compound	space group	theory	result
KAs	P212121, No. 19	mTASK	theoretical minimum direct band gap 2.106 eV
Ni2CuAl	Pmmm	WC	theoretical VBM–CBM gap 0.00 eV